Calculated properties

clean Pt(111), ordered monolayer of the alcohol C4H10O (R-OH → RO* + ½ H2, R = butyl), 4.28 molecules per nm², 2 per cell | rev-vdW-DF2 (remark: not checked against measurements) | energy change per molecule on reaction of the gas with the uncoated surface (negative if energy is released) 0.12 eV | SAM formation energy per area vs the unfunctionalized surface and gas-phase precursor (favorable when negative) 0.5 eV/nm² | surface work function prior to functionalisation 5.99 eV
β-Si3N4(0001) (NH2: 6.0 nm⁻², NH: 6.0 nm⁻²), etch step (*N)2SiF2 + PF5(g) → (*N)SiF3 + *N(PF4) (PF5 breaking the Si-N back bond; once the site has reacted with 1 HF; the site also has a dative bond to *NH2), 1.50 nm² cell | r2SCAN+rVV10 (remark: not checked against measurements) | energy change on adsorption of the intact reactant (negative if bound) -0.21 eV | reaction energy from separated reactants to product 0.43 eV
(10-14) NiCl2 with one additional NiCl2 unit, reaction Ni(NMe3)2* + 2 Cl* → NiCl2(NMe3)2(g) at the added Ni atom (originally bonded to 4 Cl), 1.44 nm² cell | rev-vdW-DF2//r2SCAN+rVV10 (remark: not checked against measurements) | E_des(etch product) 1.45 eV
clean rutile TiO2(110), reacted Hf(NMe2)4 (split into C6H18HfN3 (on O and Ti) and C2H6N (on Ti)), coverage 0.87 per nm² | r2SCAN on r2SCAN+rVV10 geometries (remark: other products may be lower) | adsorption-induced vacuum level shift ΔE_vac (relative to the surface without adsorbate) -1.69 eV
Nb2O5 in non-crystalline form, one H2O molecule, at one cell's bottleneck, centred 2.38 Å from the nearest atom of the undisturbed glass, closest contact H to O 1.65 Å | PBE0-D3(BJ) on r2SCAN+rVV10 geometries (remark: not checked against measurements; a learned potential made the glass; bonds of the glass change; for the intact gas, which may also react with the glass; a lower path may be missing) | permeation barrier (highest point on the lowest-barrier path through the glass, relative to the free gas) -0.33 eV | diffusion activation energy E_D (maximum along the most favourable pathway through the glass, measured from the most stable site) 1.05 eV
adsorbate-free GaN(10-10), ordered monolayer of the carboxylic acid C13H23F3O2 (R-COOH → RCOO* + H*, R = 12,12,12-trifluorododecyl, H* on a surface anion), 4.06 molecules per nm², 2 per cell | rev-vdW-DF2 (remark: this kind of calculation missed its lab check; such changes were mostly too negative) | work function shift ΔΦ on coating (vacuum-level step, excluding band bending) 0.21 eV
substitutional nitrogen (N_O) with additional fluorine near the a-HfO2/a-In2O3 heterointerface, 0.6 Å into the amorphous In2O3 from interface 1 | HSE06 hybrid DFT (remark: one site in one model; the defect moves or rebonds away from this site; its depth differs with its charge) | total spin magnetization in charge state +4 0.00 μ_B
Q³ α-cristobalite SiO2(101) surface (4.9 SiOH nm⁻²), band of the bend of OH bonded to Si (2 modes per cell) at the reacting site before the step O-HfI3* + NH3 → O-HfI2(NH2)* + HI (earlier: HfI4 binds at O-H and loses I as HI), 1.6 nm² cell | rev-vdW-DF2 (remark: not checked against measurements) | infrared intensity per cell for polarization perpendicular to the surface 110 km/mol
β-Ga2O3 [C2/m], S on O's site next to interstitial Ga, in its lowest form at each charge | DD-r2SCAN (remark: not checked against measurements) | algebraically smallest eigenvalue of P_ij, the elastic dipole tensor, in the +1 charge state with E_F at the valence-band edge (positive if the crystal expands) 34.3 eV | intermediate principal value of the elastic dipole tensor (positive = expansive) for charge state +1, Fermi level at the VBM 38.2 eV | largest principal value of the elastic dipole tensor in charge state +1 with the Fermi level at the VBM (positive for lattice expansion) 49.1 eV
gas-phase oxidative addition Ir(C2H4)(acac) + SiH2Cl2 → IrH(SiHCl2)(C2H4)(acac), acac: acetylacetonate | ωB97X-D3(BJ) | ΔS of reaction at 1 bar and 298 K -184.4 J/(mol K) | ΔZPVE from reactants to products 9.1 kJ mol⁻¹
CH3CHNCH3 adsorbed on the Co/Si-terminated CoSi2(110) surface | r2SCAN+rVV10//rev-vdW-DF2 (remark: the same calculation in rev-vdW-DF2 missed its lab check) | adsorption energy ΔE_ads (exothermic negative) -1.87 eV | ΔE_form with CH4, NH3 and H2 gases as the energy reference 2.04 eV
amorphous In-Zn oxide (In:Zn = 5:1), O atom (bonded to 3 In; 3.26 Å from the defect) at two interstitial H from a split H2 (charge 0; as one H on metal and a hydroxyl; the metals nearest to either H are In at 1.8 Å, Zn at 2.3 Å, Zn at 2.4 Å, In at 2.8 Å and In at 2.8 Å) | HSE06 on r2SCAN geometries (remark: such values missed their lab check; a learned potential made the glass) | ¹⁷O quadrupole coupling C_Q (eQV_zz/h) 3.60 MHz
F⁻/NH4⁺ etching of the Ge-H bond of the GeH2(SiH3)-H cluster (model for SiGe) in water, 3 further explicit waters, etchant at 1 mol/L, its parts already together, direct path with no adduct | LC-ωPBE-D3(BJ)/SMD//B3LYP-D4 (remark: this method missed its lab check) | G(reactant complex) − G(separated reactants) at 25 °C 31.8 kJ mol⁻¹ | G(TS) − ΣG(isolated reactants) at 25 °C for Ge–F formation and Ge–H scission with H transfer 151.6 kJ mol⁻¹ | G_rel of the product complex (25 °C, reference: infinitely separated reactants) 50.2 kJ mol⁻¹
reaction Zr(CH3O)(MeCp)2(CH3)* + H* → Zr(MeCp)2(CH3)* + CH3OH* on Si-terminated ZrSi2(021) (axes c < a < b) | optB88-vdW//rev-vdW-DF2 (remark: the same calculation in rev-vdW-DF2 missed its lab check; only an estimate, as no saddle converged) | activation barrier with respect to the separately adsorbed reactants 2.11 eV
Zn2SnO4 (P4122) with 6.25% of the O sites occupied by F (3.1×10²¹ cm⁻³), periodic array of neutral dopants, site beside 3 Zn and 1 Sn, at the undoped r2SCAN lattice, site symmetry 1, no spin-orbit coupling | TASK on r2SCAN geometries (remark: the same calculation in HSE06 missed its lab check; another form is close in energy, and other methods may prefer it) | electron optical effective mass 0.646 m₀ | unscreened plasma frequency 2.57 eV
O interstitial defect in amorphous InGaZnO4, at a site where it rests at charge 0 as a peroxide ion, with O bonded to Ga at 2.00 Å, Zn at 2.28 Å, and O bonded to Ga at 1.93 Å, Zn at 2.14 Å, In at 2.43 Å | HSE06 hybrid DFT (remark: a learned potential made the glass; not checked against measurements, and a related check on crystals missed; a single hole may be bound too weakly; one site in one model) | effective Hubbard correlation energy U of the defect -0.43 eV
monoclinic ZrO2, O_i-Ti_Zr associate, charge -1, spin 1/2, about C1 symmetry, nucleus: Zr with 8 O at 2.07 to 2.36 Å, 2.2 Å from the atom with the most spin | HSE06 hybrid DFT (remark: this charge is never the stable one; the isotropic part is numerically unsure by about 3 MHz; the isotropic part lacks core polarization) | ⁹¹Zr Fermi contact term A_iso 12.1 MHz
reaction Rh(CH3C(O)CHC(CH2)O)(cod)* → Rh(cod)* + CH3C(O)CHC(CH2)O* on Rh(100), cod: 1,5-cyclooctadiene | r2SCAN+rVV10//rev-vdW-DF2 (remark: this method puts whole depositions too far uphill; a bond is so stretched that an adsorbate may be little more than its pieces) | ΔE of reaction with adsorbates at infinite separation -0.43 eV
decomposition of SiH2Cl2* to SiH2Cl* + Cl* over Ni/Si-terminated NiSi(111) in the presence of coadsorbed CO (8.6 nm⁻²), 1.16 nm² cell | r2SCAN+rVV10//rev-vdW-DF2 (remark: not checked against measurements; the surface itself rearranges; the layer rearranges into a higher form than its reference, and a lower one may exist) | ΔE of reaction with adsorbates at infinite separation -0.12 eV
single Ga atom on freestanding InSe monolayer with one Se vacancy in the top Se layer, at its deepest site | r2SCAN+rVV10 (remark: a lower state that displaces an atom of the sheet isn't counted) | total spin magnetic moment 1 μ_B
monoclinic HfO2 [P2_1/c, #14], F_O-Ca_Hf associate, charge 0, spin 1/2, on the O site with 3 Hf at a mean 2.08 Å, about C1 symmetry, nucleus: Ca with 1 F at 2.23 Å and 6 O at 2.25 to 2.38 Å, part of the defect, 2.35 Å from the atom with the most spin | HSE06 hybrid DFT (remark: this charge is never the stable one; the isotropic part lacks core polarization) | ⁴³Ca principal hyperfine constant A_1 (smallest in magnitude) -8.08 MHz | middle principal ⁴³Ca hyperfine interaction constant by absolute value -8.10 MHz | largest principal ⁴³Ca hyperfine interaction constant by absolute value -15.8 MHz
elementary step CH3OH* + Cl* ⟶ CH3O* + HCl* on Cl-precovered Mo(321) at 7.2 Cl per nm², 1.11 nm² cell | harmonic transition-state theory on rev-vdW-DF2 (remark: this method missed its lab check on clean surfaces' barriers; the barrier may be too high, as the path starts above the reactants' lowest state) | log10 of the forward rate constant in s⁻¹ at 200 °C, per site at unit coverages 1.7 | log10 of the forward rate constant in s⁻¹ at 300 °C, per site at unit coverages 3.5 | log10 of the forward rate constant in s⁻¹ at 400 °C, per site at unit coverages 4.8 | log10(k_rev/s⁻¹) at 300 °C, per site at unit coverages 8.2
post-reactive complex for SiF2(CH2CH3)2 + Zn(C2H5)2 → SiF(CH2CH3)3 + Zn(C2H5)F (ligand exchange, gas phase), singlet | ωB97X-D3(BJ) | Si-F internuclear distance for the bond broken in going from reactants to products 3.28 Å | Si-F MBO (bond broken on reaction) 0.00 | Zn-C internuclear distance for the bond broken in going from reactants to products 3.66 Å | Zn-C MBO (bond broken on reaction) 0.00 | Si–C distance (bond formed in the reaction) 1.86 Å | Mayer bond index of the Si-C bond that the reaction creates 1.11
diffusion of N along the (20-21)[1-210] symmetric tilt GB in hcp Ru | RPBE (remark: the same calculation in r2SCAN missed its lab check) | total activation energy for diffusion along [1-210] 0.84 eV | total activation energy for diffusion along [10-1-4] 2.01 eV | change in diffusion activation energy from bulk to boundary (direction of lowest activation energy) -0.04 eV | activation energy in the easiest direction minus the bulk value, plus the segregation energy -1.20 eV